compound & symmetry & case & theory & remark & result \\
\hline
PdMg$_2$ & I4/mcm, #140 & (101) facet, 4.2 Å slab & r2SCAN & - & mean distance to the nearest neighbour 2.605 Å; distance between the film's outermost nuclei 2.665 Å; shortest distance between two atoms 2.580 Å \\
InGaAs$_2$ & Pmc2$_1$, #26 & (110) facet, 7.2 Å slab & HSE06 & - & mean distance to the nearest neighbour 2.469 Å; distance between the film's outermost nuclei 5.349 Å; shortest distance between two atoms 2.377 Å \\
Sn$_2$Si$_3$C$_2$Ge$_3$ & I-4m2, #119 & (100) facet, 5.6 Å slab & PBEsol & - & mean distance to the nearest neighbour 2.210 Å; distance between the film's outermost nuclei 4.796 Å; shortest distance between two atoms 1.843 Å \\
TaInO$_3$ & C2/m, #12 & (110) facet, 12.5 Å slab & PBEsol & - & mean distance to the nearest neighbour 1.984 Å; distance between the film's outermost nuclei 11.54 Å; shortest distance between two atoms 1.792 Å \\
NbMo2S5Se & Cm & sheet, 2 layers & r2SCAN+D3(BJ) & - & mean distance to the nearest neighbour 2.421 Å; height between the outermost atoms 9.370 Å; mean spacing of the layers 6.101 Å \\
wurtzite GaP & P6$_3$mc, #186 & (11-20) facet, 7.7 Å slab & r2SCAN & - & mean distance to the nearest neighbour 2.316 Å; distance between the film's outermost nuclei 6.106 Å; shortest distance between two atoms 2.293 Å \\
Ru$_2$LaB$_2$ & - & (010) surface slab, roughly 9 Å in thickness, outermost La sites occupied by Ce & PBEsol & - & mean distance to the nearest neighbour 2.180 Å; height between the outermost atoms 7.501 Å; distance from a replaced site to the nearest atom of the rest of the film 2.765 Å \\
BiIn$_5$Mg$_2$ & Pbam, #55 & (100) facet, 13.6 Å slab & PBEsol & - & mean distance to the nearest neighbour 3.080 Å; distance between the film's outermost nuclei 12.41 Å; shortest distance between two atoms 2.993 Å \\
Mg2NiGa3 & Cmcm & (010) surface, 12.7 Å film & r2SCAN & - & mean distance to the nearest neighbour 2.596 Å; distance between the film's outermost nuclei 11.62 Å; shortest distance between two atoms 2.351 Å \\
InAu$_4$Sc$_2$Mg & - & (11-20) surface slab, ~12 Å thick ({110} of the parent cubic lattice), outermost In replaced by Ga & PBEsol & - & mean distance to the nearest neighbour 2.784 Å; height between the outermost atoms 9.508 Å; distance from a replaced site to the nearest atom of the rest of the film 2.787 Å \\
HfPtS4 & C2/m & sheet, 1 layer & r2SCAN+D3(BJ) & - & mean distance to the nearest neighbour 2.439 Å; height between the outermost atoms 3.071 Å; lattice constant a 3.580 Å; lattice constant b 12.01 Å \\
Al$_4$InIr$_5$ & P4/mmm, #123 & (101) facet, 8.8 Å slab & r2SCAN & - & mean distance to the nearest neighbour 2.501 Å; distance between the film's outermost nuclei 8.266 Å; shortest distance between two atoms 2.436 Å \\
KLiRhF6 & P312 & (11-20) surface, 10.5 Å film & r2SCAN & - & mean distance to the nearest neighbour 1.948 Å; distance between the film's outermost nuclei 9.652 Å; shortest distance between two atoms 1.714 Å \\
Bi$_2$U & P4/nmm, #129 & (100) facet, 4.4 Å slab & PBEsol & not the ground state & mean distance to the nearest neighbour 3.063 Å; distance between the film's outermost nuclei 3.583 Å; shortest distance between two atoms 3.017 Å \\
In2AlSb3 & Pmmn & (100) surface, 10.0 Å film & PBEsol & - & mean distance to the nearest neighbour 2.895 Å; distance between the film's outermost nuclei 8.520 Å; shortest distance between two atoms 2.747 Å \\
Cu$_2$GeS$_3$ & Imm2, #44 & (010) facet, 5.5 Å slab & r2SCAN & - & mean distance to the nearest neighbour 2.200 Å; distance between the film's outermost nuclei 3.857 Å; shortest distance between two atoms 2.194 Å \\